The reaction AlMe2(OiPr) → C5H12AlO* + H* (by C-H scission, on the surface's metal atoms; AlMe2(OiPr) = isopropoxodimethylaluminium) on bare TiN(100) (1.16 nm² cell) was studied in r²SCAN+rVV10 (remark: not checked against measurements), where its reaction energy before product desorption, relative to the separated reactants equals -1.82 eV.
the gas-phase reaction W(OtBu)6 → W(OH)(OtBu)5 + Me2C=CH2 was studied in PBE0-D3(BJ) (remark: not checked against measurements), where its reaction enthalpy at 298 K equals 62.2 kJ/mol and its entropy of reaction at 298 K and 1 bar equals 204 J/(mol K).
As on N's site in BN [F-43m] (neutral, 1e20 defects/cm³, 300 K, relaxation-time approximation) was studied in r²SCAN + T-matrix and Boltzmann transport (remark: this method missed its lab check), where its 50% accumulation frequency of the lattice thermal conductivity equals 9.8 THz and its phonon MFP at 50% thermal conductivity accumulation equals 120 nm.
An In atom (neighbours O at 2.12, 2.15 and 2.17 Å; H at 1.78 Å; nearest metal Ga at 3.34 Å; 1.78 Å from the defect) at an O vacancy holding one H (charge 0; as H on metal; the missing O was bonded to 4 In; nearest metals In at 2.1 Å, In at 2.2 Å, In at 2.6 Å, In at 2.7 Å and Ga at 3.6 Å) in a-InGaZnO₄ at a low density of 5.53 g/cm³ was studied in r2SCAN (remark: a learned potential made the glass; this form is never the stable one in HSE06), where its atomic s spin population ρ_s in the PAW sphere equals 0.022 electrons, its p contribution to the atom's net spin in its projector augmented-wave (PAW) sphere equals 0.061 electrons and its d-orbital spin population in the atom's PAW sphere equals 0.008 electrons.
Within ωB97M-V//r²SCAN+rVV10, gaseous GaH2F (remark: only r2SCAN+rVV10 has a lab check's verdict) is found to have an energy change on forming the dimer from two monomers, per dimer of -1.73 eV.
Within r2SCAN, a Ga atom (neighbours O at 1.84, 1.85, 1.85 and 1.96 Å; nearest metal Ga at 3.04 Å; 4.51 Å from the defect) at an O vacancy (charge +1; the missing O was bonded to 3 Ga; nearest metals Ga at 1.6 Å, Ga at 2.0 Å, Ga at 2.1 Å, Zn at 3.1 Å and Ga at 3.1 Å) in amorphous Ga-Zn oxide (Ga:Zn = 5:1) (remark: a learned potential made the glass; this form is never the stable one in HSE06) is found to have an atomic s spin population ρ_s in the PAW sphere of 0.006 electrons, a p contribution to the atom's net spin in its projector augmented-wave (PAW) sphere of 0.003 electrons and a d-orbital spin population in the atom's PAW sphere of 0.001 electrons.
Within r²SCAN+rVV10, a free-standing (101) film of 8 cation layers cut from polar orthorhombic (Pca21) HfO2 (polar axis c, 1×2 cell, with 1 × (OH⁻ added on the positive face and H⁺ added on the negative face) per 73 Å² cell) (remark: not checked against measurements) is found to have an effective CN in cation plane 1, counted from the surface toward which the polarization points of 5.3, an effective CN in cation plane 2, counted from the surface toward which the polarization points of 6.4, an effective CN in cation plane 3, counted from the surface toward which the polarization points of 6.7, an effective CN in cation plane 4, counted from the surface toward which the polarization points of 6.7, an effective CN in cation plane 5, counted from the surface toward which the polarization points of 6.7 and an effective CN in cation plane 6, counted from the surface toward which the polarization points of 6.7.
a shorted capacitor of wurtzite Al0.67Sc0.33N (0001) between N-ended VN(111) electrodes (8 cation planes thick, ordered alloy with zigzag chains of the rarer cation, rock-salt VN strained to fit the film, abrupt single-domain model, planes counted from the interface that the polarization points away from) was studied in r²SCAN+rVV10 (remark: not checked against measurements; an electrode reconstructed), where its cation ⟨q_Bader⟩ in cation layer 1 equals 2.23 e, its cation ⟨q_Bader⟩ in cation layer 2 equals 2.24 e, its cation ⟨q_Bader⟩ in cation layer 3 equals 2.23 e, its cation ⟨q_Bader⟩ in cation layer 4 equals 2.23 e, its cation ⟨q_Bader⟩ in cation layer 5 equals 2.23 e and its cation ⟨q_Bader⟩ in cation layer 6 equals 2.23 e.
the gas-phase dissociative electron attachment e⁻ + TiMeCl2 → TiCl2 + CH3⁻ was studied in r²SCAN-D4//ωB97X-D3(BJ) (remark: not checked against measurements), where its thermodynamic threshold (T = 0 K) equals 2.64 eV.
an N vacancy in a stack of amorphous SiO2 between TiN(001) electrodes with 1.7 more O per nm² (in the electrode's outer plane at interface 1, at a site bonded to 5 Ti, 8.6×10¹³ per cm²) was studied in HSE06 (remark: one site in one model; not checked against measurements), where its formation energy with the electron reservoir at the electrode Fermi level and N₂ molecules as the atomic reservoir equals 2.65 eV.
Within scalar-relativistic LDA, the I + Hf system (two neutral atoms in free space) (lowest state identified, spin-unrestricted SCF) (remark: unlike r2SCAN's) is found to have a N↑ − N↓ at 0.4 Å separation of 3 and a N↑ − N↓ at 1.6 Å separation of 1.
The reaction O-H* + ZrCl4 → O-ZrCl3* + HCl (first ligand exchange) on Ge(100)-(2×1):OH,H with one OH and one H per dimer and the OH groups aligned along one side of the row (lateral cell area of 1.28 nm²) was studied in transition-state theory on rev-vdW-DF2//r²SCAN+rVV10 (remark: r2SCAN+rVV10 missed its lab check on barriers), where its log k (base 10, s⁻¹) referenced to the adsorbed state, T = 100 °C equals 3.6, its log k (base 10, s⁻¹) referenced to the adsorbed state, T = 200 °C equals 5.6, its log k (base 10, s⁻¹) referenced to the adsorbed state, T = 300 °C equals 6.9 and its log k (base 10, s⁻¹) referenced to the adsorbed state, T = 400 °C equals 7.8.
Within ωB97X-D3(BJ), gaseous MoOI2⁺ (doublet, cation of: diiodooxomolybdenum) is found to have a harmonic frequency ω_1 (of 6 modes, lowest first) of 54 1/cm, a harmonic frequency ω_2 (of 6 modes, lowest first) of 139 1/cm, a harmonic frequency ω_3 (of 6 modes, lowest first) of 209 1/cm, a harmonic frequency ω_4 (of 6 modes, lowest first) of 269 1/cm, a harmonic frequency ω_5 (of 6 modes, lowest first) of 350 1/cm and a harmonic frequency ω_6 (of 6 modes, lowest first) of 1148 1/cm.
Within transition-state theory on optB88-vdW//r²SCAN+rVV10, HfCl4 adsorbed on a full inhibitor layer of C6H6 (bound by C6H6 → C6H6*; 2.5 per nm²), less one molecule per cell, on clean Ru(0001) surface (A = 1.57 nm², P = 10 Pa) (remark: not checked against measurements; the inhibitors move aside, over an unknown barrier; with estimated vibrations) is found to have a log10(equilibrium coverage) of the molecularly adsorbed species at 250 °C, as a fraction of sites and with reactions neglected of 0.0.
Within binary-encounter-Bethe (BEB) theory on Hartree-Fock orbitals with an ωB97M-V threshold, gaseous OsOF (name: fluorooxoosmium) (remark: not checked against measurements; its ionization threshold is unsure; Hartree-Fock's electronic state may differ from DFT's) is found to have a total ionization cross section at an incident electron energy of 70 eV of 6.90 Å², a total ionization cross section at an incident electron energy of 100 eV of 7.05 Å², a total ionization cross section at an incident electron energy of 200 eV of 6.09 Å², a total ionization cross section at an incident electron energy of 500 eV of 3.85 Å² and a total ionization cross section at an incident electron energy of 1000 eV of 2.41 Å².
Within r2SCAN, substitutional Mn on the Ga site at the (112̄0) prismatic stacking fault in GaN [P6₃mc] (shift vector 1/2[11̄01], supercell charge -1) (remark: not checked against measurements) is found to have a segregation energy at the site closest to the fault plane (negative = bound) of -0.228 eV.
The reaction OH* + AcOH → OAc* + H2O (AcOH = acetic acid) on amorphous TiO2 with 4.1 OH per nm² (1.46 nm² cell, gas at 10 Pa) was studied in transition-state theory on rev-vdW-DF2//r²SCAN+rVV10 (remark: this method missed its lab check on sticking probabilities; one patch of a glass that a learned potential made), where its Arrhenius activation energy of the surface reaction starting from the adsorbed state at 250 °C equals 0.16 eV, its log10 k_fwd (k_fwd in s⁻¹, adsorbed reactant) at 250 °C equals 11.2, its log10(k_−1/s⁻¹) for the reverse step at 250 °C equals 12.9 and its log10 of the probability of reaction per gas-surface collision at 250 °C equals 0.0.
Within r²SCAN+rVV10, one Al atom on free-standing pristine monolayer 1H-MoS2, at 6% biaxial tension (where it lands) (remark: this method missed its lab check) is found to have a perpendicular distance from the mid-plane of the sheet of 3.18 Å.
Within RPBE, a single Co adatom on Co(0001) with a quarter monolayer of N (remark: the added element's arrangement is assumed) is found to have a shortest adatom–N bond length at the global-minimum site of 1.79 Å, a height h at the preferred adsorption site, above the top atom of the clean surface of 0.84 Å, a q_Bader at the most stable adsorption site of 0.43 e and an unsigned Hirshfeld spin moment of the adatom in its ground-state adsorption site of 1.73 Bohr magnetons.
Within r2SCAN, Mg/Mo co-substituted wurtzite GaN with cation-site fractions of 12.5% Mg and 4.17% Mo (stress-free, Ga₄₀Mg₆Mo₂N₄₈ SQS supercell, one configuration) (remark: not checked against measurements) is found to have a k_t² of 2.2 %.
Within HSE06 on r²SCAN geometries, a Zn atom (bonded to 4 O at 1.91 to 2.06 Å) in amorphous In-Zn oxide (In:Zn = 1:1) (defect-free, quenched sample 2) (remark: such values missed their lab check; a learned potential made the glass) is found to have an electric quadrupole interaction constant C_Q(⁶⁷Zn) of -13.2 MHz.
Within r²SCAN+rVV10, the etch step F2(g) → F (on a further Ge) + F (on the site's own Ge), with none of the surface's bonds parted (the first reaction of F2 near the Ge-Si dimer bond of (*Ge)2(*SiF)GeF) on Si₀.₅Ge₀.₅(100)-(2×1) with one F per dimer atom (A = 1.22 nm² per surface cell) (remark: this method missed its lab check on barriers; another bond may react more easily; no saddle was found; one random arrangement of the alloy) is found to have a reaction barrier with respect to the path's starting point of 0.00 eV.
gaseous NiI⁻ (anion of: nickel monoiodide) was studied in ωB97M-V//ωB97X-D3(BJ) (remark: a ground state's spin is unsure), where its ground state multiplicity M equals 3.
one Ru atom on a free-standing trigonal-prismatic (1H) WS₂ monolayer with two adjacent S top-bottom pairs missing was studied in r²SCAN+rVV10 (remark: this method missed its lab check), where its binding energy at the most stable site, relative to the free atom (positive = bound) equals 5.00 eV, its saddle-point energy for permeation relative to the free atom equals -3.07 eV, its relative energy of the deepest site (zero: Ru atom in its bulk) equals 1.67 eV, its energy change on moving one Ru atom from the bulk to the transition state for crossing the sheet equals 3.60 eV, its energy at the most stable site relative to an adatom on the pristine sheet equals -2.47 eV and its saddle-point energy for permeation through the sheet, relative to an adatom on the pristine sheet equals -0.54 eV.
Within r2SCAN, interstitial Ge in MoSi2 [I4/mmm] (remark: not checked against measurements; may not be converged with the cell's size; a lower, disordered structure isn't counted; it pushes an atom of Si off its site) is found to have an E_sol(Ge) vs. bulk Ge of 6.11 eV.
oxygen vacancy near the a-SiO₂/a-InGaZnO₄ interface (1.2 Å from interface 2 on the amorphous InGaZnO₄ side, bonded to 3 In atoms, E_F at the valence-band top of amorphous InGaZnO₄, relative to molecular O₂) was studied in r2SCAN (remark: one site in one model; includes a wider rearrangement of the stack; not converged with the cell's size; a lower structure may be missing; not checked against measurements), where its E^f (q = +2) equals 0.95 eV.
Within r²SCAN+rVV10, NaCl-type GaN with 16.7% Zn and 16.7% Zr substitution on the cation sublattice (stress-free, Ga₃₂Zn₈Zr₈N₄₈ SQS supercell, one configuration) (remark: not checked against measurements) is found to have an a-axis lattice parameter of 4.314 Å.
Within HSE06 on r²SCAN geometries, a Ga atom (bonded to 5 O; 3.25 Å from the defect) at an O vacancy holding one H (charge +1; as H on metal; the missing O was bonded to 1 In and 2 Ga; nearest metals Ga at 2.1 Å, Ga at 2.4 Å, In at 2.7 Å, Zn at 3.2 Å and Zn at 3.2 Å) in amorphous In-Ga-Zn-O (In:Ga:Zn = 2:1:2) (remark: such values missed their lab check; a learned potential made the glass) is found to have a ⁷¹Ga NMR quadrupolar coupling parameter C_Q of -29.3 MHz.
Within HSE06, (Sn_MoV_S) pair in suspended monolayer 2H-MoS₂ (remark: such sites, shapes and spins missed their lab check) is found to have a nearest-neighbour Sn–S distance in charge state +1 of 2.54 Å, a Bader net charge on tin in charge state +1 of 1.17 e, a nearest-neighbour Sn–S distance in charge state 0 of 2.54 Å, a Bader net charge on tin in charge state 0 of 1.18 e, a N_↑ − N_↓ (q = -1) of 1 Bohr magnetons and a nearest-neighbour Sn–S distance in charge state -1 of 2.59 Å.
Within r²SCAN+rVV10, MgCp2 adsorbed on Si(100)-(2×1), with one Cl on each dimer atom (non-dissociative adsorption, θ = 0.85 nm⁻²) (remark: not checked against measurements) is found to have an energy of adsorption, negative when adsorption is favorable of -0.49 eV.
Within PBEsol, the asymmetric 27.8° grain boundary (2 -8 7)/(-10 4 1) (Σ13) in L12 Al3Li (remark: not checked against measurements; sensitive to the k-points) is found to have a γ_GB of 0.55 J m-2.
Within PBEsol, the band of the Al-N stretch of NH2 bonded to Al (mixed with the motion of the slab's own bonds; one mode per cell) at the reacting site after the step N-H* + HfCl4 → N-HfCl3* + HCl on AlN(101̄0) surface with each top-layer Al capped by one NH₂ and each top-layer N by one H (A_cell = 0.9 nm²) (remark: the product may have lower forms) is found to have an avg. bond length (stretching bonds) of 1.829 Å.